According to ωB97X-D3(BJ), the gas-phase abstraction Ir(MeCp)(chd) + Cl → Ir(cyclo[CH2CHCHCHCHCH])(MeCp) + HCl (chd: 1,3-cyclohexadiene) has a Hirshfeld partial charge on the Ir atom of the first product of 0.15 e, a length of the newly formed Cl–H bond in the second product of 1.28 Å, a Cl-H Mayer BO (bond formed, product 2) of 0.99 and a net charge on Cl in the second product from Hirshfeld population analysis of -0.13 e.